{"compound": "Rh2Pt", "space_group": "Pnma, No. 62", "system": "(100) facet, 5.4 Å thick film", "method": "r2SCAN", "surface energy σ [J/m2]": 2.55}
{"compound": "Ag10Zn2AsP", "space_group": "I4/mmm, No. 139", "method": "HSE12s", "average volume per atom [Å³/atom]": 18.5}
{"compound": "Pd5Au2Al", "space_group": "I4/mmm, No. 139", "method": "r2SCAN", "cell length a [Å]": 3.999, "c-axis lattice parameter [Å]": 15.38}
{"compound": "MgTl2SnTe4", "space_group": "I-42m, No. 121", "method": "HSE06", "calculated largest gap near EF [eV]": 1.140, "calculated energy gap between occupied and unoccupied states [eV]": 1.140}
{"compound": "Ta8B15P", "space_group": "P-6m2", "method": "PBEsol", "DOS within ~0.4 eV of EF [states/eV per atom]": 0.354}
{"compound": "LaIn2S4", "space_group": "Cmmm", "method": "PET-OMAD-S (machine-learned potential)", "polycrystalline shear modulus in the Voigt-Reuss-Hill approximation [GPa]": 20.83, "E_VRH [GPa]": 54.77, "highest phonon frequency at q = 0 for the cell used in the calculation [cm^-1]": 232.3, "Poisson's ratio (Hill)": 0.315, "longitudinal sound velocity vl (polycrystalline) [km s⁻¹]": 3.921, "transverse sound velocity vt of the polycrystalline aggregate [km s⁻¹]": 2.039}
{"compound": "Al2NP", "space_group": "P3m1, No. 156", "system": "neutral nitrogen monovacancy (V_N) (site 1 of 2), supercell of 32 atoms", "method": "r2SCAN+D3(BJ)", "remark": "doubtful", "M_tot per cell [μ_B]": 0.998}
{"compound": "MnFeRh4Al2", "space_group": "P4/mmm, No. 123", "system": "cobalt substitutional on manganese (Co_Mn), 1/4 substitution", "method": "r2SCAN", "DOS within ~0.4 eV of EF [states/eV per atom]": 0.233, "DOS spin polarization near EF [%]": 17.37, "M_tot per cell [μ_B]": 34.11, "max. atomic spin moment ms [μ_B]": 3.915}